DFT results

| Formula | Space group | Functional | B p partial density of states at the Fermi level [per eV per atom of any kind] |
|---|---|---|---|
| LiYB4 | Cmmm | r²SCAN | 0.231 |